{"formula": "Ca2LaGeN", "sg": "No. 123", "case": "(101) slab", "xc": "DFT-r2SCAN", "work function [eV]": 1.78}
{"formula": "ordered ZnTe0.5Se0.5", "sg": "No. 115", "xc": "G0W0@r²SCAN", "electrons' onset of fast impact ionisation by G0W0 [eV]": 7.18, "computed band gap by G0W0, as the ionisation rates use it [eV]": 2.29, "holes' onset of fast impact ionisation by G0W0 [eV]": 11.0, "lifetime of electrons 15 eV above the conduction bottom by G0W0 [fs]": 0.63, "measured": "ZnTe0.5Se0.5 (alloy, F-43m): band gap 2.12 eV"}
{"formula": "Ruddlesden-Popper Sr2TiO4", "sg": "I4/mmm", "xc": "the Bethe-Salpeter equation (on r²SCAN's bands)", "binding energy of the lowest singlet exciton by the Bethe-Salpeter equation [eV]": 0.438, "height of the lowest singlet exciton above the lowest triplet [meV]": 6.1, "best-polarised oscillator strength of the first bright exciton [per nm³]": 0.217, "total oscillator strength of the first bright exciton [per nm³]": 0.14, "separation of the lowest singlet from the first that isn't dark [meV]": 23, "height of the first bright exciton above the lowest singlet [meV]": 23}
{"formula": "YSi2", "sg": "Cmmm", "xc": "DFT-r2SCAN", "net moment [μB/atom]": 0.00}